At the hybrid DFT (HSE06) level, NaScVCl6 in P-31c, no. 163 shows a largest sphere-integrated V moment magnitude of 2.50 μ_B.

According to r2SCAN+rVV10 shifted to the HSE06 gap, C6H12O12·2H2O in P-1, no. 2 has a refractive index at 589 nm at 37° to the c axis of 1.57, a real part of the refractive index at 589 nm with the electric field 35° off the a axis of 1.59 and a RI at 589 nm (vibration direction 42° from b) of 1.61.

According to DFT (r2SCAN), zirconium(III) nitride in P6_3/mmc, no. 194 has a Zr 4d PDOS per atom integrated over occupied states of 2.4, a band center ε_4d − EF of occupied Zr states of -3.86 eV, a N 2p PDOS per atom integrated over occupied states of 4.1 and a band center ε_2p − EF of occupied N states of -4.79 eV.

At the DFT (r2SCAN) level, EuRuOsP2 in I-4m2 shows an EFG tensor eigenvalue Vzz for Eu of -8.63 ×10²¹ V/m², an EFG asymmetry parameter η at the Eu site of 0.00, a Eu quadrupolar coupling constant CQ (absolute value) of 188 MHz, a maximum europium nuclear quadrupole resonance (NQR) frequency of 56.5 MHz, an EFG tensor eigenvalue Vzz for Ru of 5.74 ×10²¹ V/m² and an EFG asymmetry parameter η at the Ru site of 0.00.